DFT results

A pair made of Cu at the Ga position and Sn at the Ga position in GaAs (charge -1, atom: As with 1 Cu at 2.35 Å, 2 Ga at 2.44 Å and 1 Sn at 2.58 Å, 2.3 Å from the defect) was studied in r2SCAN ΔSCF (remark: such values missed their lab check; one k-point can split like atoms by about 0.3 eV), where its As 3d core-electron binding energy shift (ΔCEBE) relative to the pristine lattice equals -0.37 eV, its initial-state term of ΔE_B(As 3d) (defective minus perfect crystal) equals -0.34 eV and its screening contribution to the As 3d binding-energy shift with respect to the pristine crystal equals -0.03 eV. An As atom (bonded to 2 Ga at 2.39 to 2.48 Å and 1 Al at 2.56 Å; 4.8 Å from the defect's centre; 0.7 Å into the GaAs from the interface) at an As dangling bond (backed by two Ga and one Al) (charge -1; 0.7 Å into the GaAs from the interface) in a stack of Al2O3 on As-terminated GaAs(001) was studied in PBEsol ΔSCF on HSE06 geometries (remark: atoms' shifts narrowly missed their lab check; one small model of the interface), where its As 3d BE shift (reference: mean line position inside defect-free GaAs) equals -0.85 eV, its As 3d initial-state shift with respect to the average binding energy in the interior of the GaAs without the defect equals -0.87 eV and its screening contribution to the As 3d core-level shift, referenced to the average inside the GaAs without the defect equals 0.02 eV. Within HSE06 ΔSCF on r2SCAN geometries, Be at the Al position in AlAs (charge -1, atom: As with 1 Be at 2.31 Å and 3 Al at 2.45 Å, 2.3 Å from the defect) (remark: such values missed their lab check; one k-point can split like atoms by about 0.3 eV) is found to have an As 3d core-electron binding energy shift (ΔCEBE) relative to the pristine lattice of -0.57 eV. An As atom (bonded to 1 Al at 2.43 Å and 3 Ga at 2.45 to 2.48 Å; 4.1 Å from the defect's centre; 4.9 Å into the Al0.25Ga0.75As from the interface) at Ga on As's site (charge -1; spin moment 1 μB; 4.9 Å into the Al0.25Ga0.75As from the interface) in a stack of coherently strained Al0.25Ga0.75As on GaAs(001) was studied in HSE06 ΔSCF (remark: atoms' shifts narrowly missed their lab check; one small model of the interface; the alloy is an ordered stand-in; the mean of any spin-split line; not converged with the cell's size), where its defect-induced shift in the As 3d binding energy of the same atom equals -0.39 eV. Ir at the Ga position in CuAu-I ordered In0.5Ga0.5As (In and Ga in alternate (001) planes (the real alloy is mostly random), charge +2, atom: As with 1 Ir at 2.37 Å, 1 Ga at 2.56 Å and 2 In at 2.70 Å, 2.4 Å from the defect) was studied in HSE06 ΔSCF on r2SCAN geometries (remark: such values missed their lab check; one k-point can split like atoms by about 0.3 eV), where its As 3d core-electron binding energy shift (ΔCEBE) relative to the pristine lattice equals 0.75 eV. A pair made of an As antisite on the B site and a H interstitial defect in cubic BAs (charge -1, atom: As with 1 H at 1.58 Å and 4 As at 2.39 to 2.59 Å, part of the defect) was studied in PBEsol ΔSCF on r2SCAN geometries (remark: such values missed their lab check; one k-point can split like atoms by about 0.3 eV; less sure, as charge may have moved towards the hole), where its As 3d core-electron binding energy shift (ΔCEBE) relative to the pristine lattice equals -1.06 eV. Within PBEsol ΔSCF on HSE06 geometries, an As atom (bonded to 1 Ga at 2.45 Å, 1 Al at 2.59 Å and 1 In at 2.67 Å; 2.3 Å from the defect's centre; 0.8 Å into the In0.5Ga0.5As from the interface) at an As dangling bond (backed by one Al, one Ga and one In) with added OH (charge -2; 0.1 Å into the In0.5Ga0.5As from the interface) in a stack of Al2O3 on In0.5Ga0.5As(001) with As termination (remark: atoms' shifts narrowly missed their lab check; one small model of the interface; the alloy is an ordered stand-in; the passivant doesn't stay bonded at the defect; the defect has rebonded away from its first site) is found to have an As 3d BE shift (reference: mean line position inside defect-free In0.5Ga0.5As) of -0.77 eV, an As 3d initial-state shift with respect to the average binding energy in the interior of the In0.5Ga0.5As without the defect of -0.78 eV and a screening contribution to the As 3d core-level shift, referenced to the average inside the In0.5Ga0.5As without the defect of 0.01 eV.